Simulation summary

H-containing amorphous SiBCN (8 at.% H, simulated as Si₂₈B₂₄N₅₄C₈H₁₀), reaction Si-C + HF → Si-F + H-C of one molecule with one Si-C bond, at one 2.01 Å bond picked as typical, with the attacked Si bonded to 2 N and 2 C, and the leaving C to 4 Si at angles of 91°, 115° and 117° to the bond, in the product by r²SCAN+rVV10 (remark: the glass is a bond-switching model; the molecule splits at another bond first) => separation between the Si under attack and the departing C 3.10 Å, r(Si_attacked–F_molecule) 1.63 Å, F(molecule)–H(transferred) distance 2.02 Å, distance of the transferred hydrogen atom from the leaving carbon atom 1.08 Å
oxygen vacancy near the a-Al₂O₃/a-InGaZn₄O₇ interface, 1.0 Å into the amorphous InGaZn4O7 from interface 1, total charge +1, reaction: H in the O vacancy → the vacancy + H on a nearby anion by HSE06 + transition-state theory with a kT/h prefactor (remark: one path at one site in one model; not checked against measurements) => lg(kf/s⁻¹), ZPE-corrected, at 125 °C -8.7, lg(kf/s⁻¹), ZPE-corrected, at 400 °C 0.4, log10 of the reverse-reaction rate per second with zero-point vibrational energy correction, 125 °C -4.7, log10 of the reverse-reaction rate per second with zero-point vibrational energy correction, 400 °C 2.8
gas-phase dissociative electron attachment e⁻ + MoCp(allyl) → Mo(allyl) + Cp⁻ by PBE0-D3(BJ)//ωB97X-D3(BJ) (remark: not checked against measurements; a ground state's spin is unsure) => Eth (thermochemical, 0 K) 2.37 eV
Re₂C [P6₃/mmc] by RPBE + Boltzmann transport (remark: the same calculation in r2SCAN missed its lab check) => ρa(373 K), phonon-limited 15.8 μΩ-cm, phonon-limited electrical resistivity along c at 373 K 6.35 μΩ-cm, directionally averaged electron-phonon resistivity at 373 K 10.5 μΩ-cm
aluminum and fluorine co-doped monoclinic Hf₀.₅Zr₀.₅O₂ (P21/c) with cation-site and anion-site dopant fractions of 3.12% and 1.56% respectively, stress-free, one quasi-random Zr16Hf15AlO63F cell by HSE06 => orientationally averaged static dielectric constant, clamped cell 17.8, lowest principal static dielectric constant at constant strain 15.1, middle principal static relative permittivity at fixed strain 18.6, highest principal component of the static clamped-strain permittivity 19.9
indium gallium oxide (amorphous, 1 In per 2 Ga), Ga atom (bonded to 4 O; 3.27 Å from the defect) at an O vacancy (charge 0; the missing O was bonded to 4 In; nearest metals In at 1.9 Å, In at 2.1 Å, In at 2.2 Å, Ga at 3.3 Å and In at 3.6 Å) by r²SCAN (remark: such values missed their lab check; a learned potential made the glass) => NQCC C_Q for Ga-71 5.1 MHz, asymmetry parameter of the nuclear quadrupole interaction 0.83
α-cristobalite SiO2(101) with 4.9 single silanols per nm², reaction O-SiH2(NEt2)* + H2O → O-SiH2(OH)* + HNEt2 (co-reactant's ligand exchange; following O-H* + SiH2(NEt2)2 → O-SiH2(NEt2)* + HNEt2; the grafted Si is bonded to one O of the surface), 1.63 nm² cell by r²SCAN+rVV10 => bond distance of the new Si-O bond in the product state 1.66 Å, bond distance of the new H-O bond in the product state 0.96 Å
a-InGaZnO₄ (cooling rate 3 K/ps), O atom (bonded to 2 Ga and 1 Zn; 2.70 Å from the defect) at interstitial H (charge +1; as a hydroxyl; nearest metals Zn at 2.4 Å, Zn at 2.5 Å, In at 2.7 Å, Ga at 2.7 Å and Zn at 2.8 Å) by LAK on r²SCAN geometries (remark: such values missed their lab check; a learned potential made the glass; includes a lasting rearrangement of the glass) => ¹⁷O quadrupolar coupling constant C_Q 5.25 MHz
W(CO)₆/C54-TiSi₂(001) adsorption system with a bare substrate, coverage 0.64 per nm², intact by r²SCAN+rVV10 (remark: the thin slab distorts; the surface is metastable, as it has a lower form; at best metastable, as a reacted form is lower in r2SCAN+rVV10) => net Bader charge of the adsorbate -4.22 e, adsorption-induced work function change 0.92 eV
Mo₃Al [Pm3̄n], native molybdenum interstitial by RPBE (remark: not checked against measurements) => defect formation energy (effective), E_f^eff, for the on-stoichiometry crystal at 300 °C 7.11 eV
Al(CH₃)Cl₂(a) → Al(CH₃)Cl(a) + Cl(a) on the Ru(0001) facet by harmonic transition-state theory on optB88-vdW//rev-vdW-DF2 (remark: the same calculation in rev-vdW-DF2 missed its lab check on barriers; a bond is so stretched that an adsorbate may be little more than its pieces; the path may not begin at the reactant's pose; no saddle, as the path falls straight to the products) => decadic logarithm of the forward rate coefficient in s⁻¹ at 200 °C 11.6, decadic logarithm of the forward rate coefficient in s⁻¹ at 300 °C 11.7, decadic logarithm of the forward rate coefficient in s⁻¹ at 400 °C 11.8
the reaction Al(CH3CH(CH2)CH3)2Cl* → Al(CH3CH(CH2)CH3)2* + Cl* on Al/Ir-terminated IrAl(110) by harmonic transition-state theory on rev-vdW-DF2 (remark: this method missed its lab check on barriers; the saddle has no imaginary mode on a rigid slab; the saddle is mainly another motion than the bond's breaking) => log10 of the site-normalized backward rate constant in s⁻¹ at unit coverages, 300 °C 11.3, log10 of the reactive sticking coefficient at 300 °C 0.0
Nb (niobium) [Im3̄m], interstitial nitrogen diffusion by r²SCAN + harmonic transition-state theory (remark: this method missed its lab check on diffusivities) => log10 of the diffusion coefficient in m²/s at 100 °C -26.2, log10 of the diffusion coefficient in m²/s at 400 °C -17.5, log10 of the diffusion coefficient in m²/s at 800 °C -13.4, effective activation energy of diffusivity, −kB d(ln D)/d(1/T), at 400 °C 1.45 eV, log10 D0 (D0 in m²/s, T = 400 °C) -6.6
polar orthorhombic (Pca21) HfO2 with Gd on 6.25% of the cation sites and Ta on 6.25% of the cation sites, stress-free, one quasi-random Hf28Gd2Ta2O64 cell, single domain, axis 1 the long one and 3 along the polarization as counted from fluorite by HSE06 (remark: not checked against measurements) => elastic constant C11 358 GPa, elastic constant C22 411 GPa, elastic constant C33 401 GPa, elastic constant C23 131 GPa, elastic constant C13 103 GPa, elastic constant C12 138 GPa
CO₂* ⟶ CO* + O* at the Si-terminated (011) facet of IrSi (lattice constants b < a < c) by harmonic transition-state theory on optB88-vdW//rev-vdW-DF2 (remark: the same calculation in rev-vdW-DF2 missed its lab check on barriers) => decadic logarithm of the forward rate coefficient in s⁻¹ at 200 °C 7.8, decadic logarithm of the forward rate coefficient in s⁻¹ at 300 °C 8.8, decadic logarithm of the forward rate coefficient in s⁻¹ at 400 °C 9.5, log10 of the site-normalized backward rate constant in s⁻¹ at unit coverages, 300 °C 11.1, log10 of the reactive sticking coefficient at 300 °C -0.1
monoclinic HfO2 [P21/c], C on O's site next to Mg on Hf's site, in its lowest form at each charge by HSE06 (remark: not checked against measurements) => relaxation volume in charge state 0 1.4 Å^3